First-principles data

Formula & Symmetry & System & Functional & Remark & Calculated band gap E$_g$ [eV] \\
\hline
TiCl2 & Cm & - & HSE06+D3 & - & 1.34 \\
tetragonal Ti$_2$Pd$_2$GaBi(110) surface & I$\bar{4}$2d & 4.3 Å film & TASK & doubtful: the gap is so narrow that the bands may be crossed or inverted & 0.10 \\
tetragonal In$_4$AlSb$_5$ & I$\bar{4}$m2 & - & HSE06 & - & 0.63 \\
CaLaSi2 & Cmcm & (001) surface, 13.1 Å film & r2SCAN+D3(BJ) & - & 0.00 \\
monoclinic Sc$_4$Pd$_2$AgIn & C2/m & - & LDA (VWN) & - & 0.00 \\
monoclinic ZnSnAsSb(010) surface & Cc & 12.9 Å film & LDA & - & 0.28 \\
orthorhombic TaMoO$_4$(100) surface & Cmmm & 3.5 Å film & HSE06 & - & 0.00 \\
orthorhombic TbSeO$_3$Cl(010) surface & Pnma & 3.5 Å film & HSE06 & - & 6.00 \\
tetragonal Ti$_2$WB$_2$(100) surface & P4/mbm & 12.0 Å film & HSE06 & - & 0.00 \\
Zn2Sn2PBiSb2 & C2 & - & HSE06 & doubtful & 0.25 \\
cubic Fr$_2$NaInF$_6$ & Fm$\bar{3}$m & - & HSE06 & - & 7.27 \\
monoclinic Ni$_3$AgSn$_2$Sb(010) surface & Cm & 10.3 Å film & HSE06 & - & 0.00 \\